Simulation summary

Compound  Symmetry  Case  Method  Result
Ca2MnAl2Si3O12(OH)  P2_1/m  (001) surface, terminated by Ca (out of CaO) over 2 O, 2 O (out of O2H), SiO, Si, Mn, O, CaO, O, O, Si, 2 O, 2 Al, 2 O, Si, O, O, CaO, O, Mn, Si, SiO, O2H, 2 O, O, CaO and 2 Al and, on the other side, terminated by H (out of O2H) over O, O (out of CaO) and 2 Al  r2SCAN+U  mean surface energy 1.38 J/m²; filled surface states above valence top 0.20 eV; mean tensile surface stress averaged over directions 0.1 N/m
La2PdAu3Ge4  P4mm  (001) surface, ending in La over Au and, on the other side, ending in Ge over 2 Au  r²SCAN  mean surface energy 1.29 J/m²; mean tensile surface stress averaged over directions 0.7 N/m
Ba2Ag2NiO2Se2  I4/mmm  (001) surface, terminated by a half layer of Se over Ba and, on the other side, terminated by a half layer of Se over 2 Ag  r²SCAN  mean surface energy 0.69 J/m²; empty surface states below conduction bottom 0.25 eV; mean tensile surface stress averaged over directions 0.4 N/m
SmRhSi3  I4mm  (101) surface, terminated by a half layer of Sm over Si  r²SCAN  mean surface energy 1.41 J/m²; mean tensile surface stress averaged over directions 1.6 N/m
D022 TaPd3  I4/mmm  (001) surface, ending in TaPd over 2 Pd and, on the other side, ending in 2 Pd over TaPd  r²SCAN  mean surface energy 2.30 J/m²; mean tensile surface stress averaged over directions 2.1 N/m
RuRhZnSn  F-43m  (111) surface, terminated by Zn over Ru and, on the other side, terminated by Rh over Sn  r²SCAN  mean surface energy 2.06 J/m²; mean tensile surface stress averaged over directions 1.1 N/m
Ti3Mn2Cu  P4/mmm  (100) surface, terminated by 3 Ti over Mn2Cu and, on the other side, terminated by Mn2Cu over 3 Ti  r²SCAN  mean surface energy 1.84 J/m²; mean tensile surface stress averaged over directions 2.2 N/m
orthorhombic EuNbO3  -  (110) surface, terminated by Nb over O and, on the other side, terminated by O over EuO  r²SCAN  mean surface energy 1.36 J/m²; mean tensile surface stress averaged over directions 1.1 N/m
HfCoGa  P-62m  (10-10) surface, ending in Ga over Co and, on the other side, ending in HfCoGa over Ga  r²SCAN  mean surface energy 2.17 J/m²; mean tensile surface stress averaged over directions 2.1 N/m
ZrRhSn  P-62m  (0001) surface, terminated by Rh2Sn3 over Zr3Rh and, on the other side, terminated by Zr3Rh over Rh2Sn3  r²SCAN  mean surface energy 1.83 J/m²; mean tensile surface stress averaged over directions 0.6 N/m
Pt3Cd  Cmmm  (010) surface, ending in 2 Pt over PtCd and, on the other side, ending in PtCd over 2 Pt  r²SCAN  mean surface energy 1.81 J/m²; mean tensile surface stress averaged over directions 2.8 N/m
La2Rh3Ir  R-3m  (10-11) surface, terminated by Rh over La and, on the other side, terminated by La over Rh2Ir  r²SCAN  mean surface energy 1.62 J/m²; mean tensile surface stress averaged over directions 3.2 N/m
neptunium  Pnma  (100) surface, terminated by a half layer of Np over Np and, on the other side, terminated by a half layer of Np over Np and Np  r²SCAN  mean surface energy 2.33 J/m²; mean tensile surface stress averaged over directions 3.5 N/m
Cu2Al2Te3S  C2  (11-1) surface, terminated by CuAlTeS over Al and, on the other side, terminated by Cu over Te  r2SCAN+rVV10  mean surface energy 0.54 J/m²; empty surface states below conduction bottom 0.41 eV; mean tensile surface stress averaged over directions 0.3 N/m
La2NiGa10  I4/mmm  (001) surface, ending in Ga over 2 Ga and Ga and, on the other side, ending in La over Ga  r²SCAN  mean surface energy 1.10 J/m²; mean tensile surface stress averaged over directions 0.8 N/m
Ca3Mg3In2Ga  P-62m  (11-21) surface, terminated by 2 In over 2 Ca and, on the other side, terminated by Mg over Ga  r²SCAN  mean surface energy 0.78 J/m²; mean tensile surface stress averaged over directions 0.2 N/m